compound; space group; case; theory; surface energy per unit area [J/m2]; expt.
B2O3; Cc; (010) surface; r2SCAN meta-GGA; 0.8; B2O3 (phase not stated): mean surface energy = 0.096 J/m² (solid)
cubic Mn3Ni24Si5(100) slab; Pm-3m, No. 221; -; r2SCAN meta-GGA; 2.4; -
tetragonal Ba4TiTa3O12(100) slab; P4/mmm, No. 123; -; GGA-PBEsol; 1.3; -
C5H4; I-42m; (100) surface; r2SCAN+rVV10; 0.2; -